Computed values

Compound, System, Method, Result
gas-phase ligand-exchange pathway from Pt(acac)2 + Zn(C2H5)2 to Pt(C2H5)(acac) + Zn(C2H5)(acac), acac: acetylacetonate, ωB97X-D3(BJ), "bond length r(Pt–O) (reactant 1, reacting bond) 1.99 angstrom; Mayer bond order in reactant 1 of the Pt–O bond involved in the reaction 1.21; Hirshfeld atomic charge on platinum in reactant 1 0.34 e; r(Zn-C) for the reacting bond of reactant 2 1.96 angstrom; MBO(Zn–C) for the reacting bond in the second reactant 0.97; Hirshfeld charge of the zinc atom in the second reactant 0.48 e"
gaseous Pt(OH)⁺, "triplet, cation of: hydroxoplatinum", ωB97X-D3(BJ), distance between the platinum and oxygen atoms 1.834 angstrom
gaseous PtO, name: platinum monoxide, ωB97X-D3(BJ), distance between the platinum and oxygen atoms 1.723 angstrom
gaseous Pt(acac)2, acac: acetylacetonato, PBE0-D3(BJ), d_Pt-O (central atom-ligand bond) 1.976 angstrom; IAO atomic charge at the Pt centre 0.84 e; Bader charge of the central Pt atom 1.01 e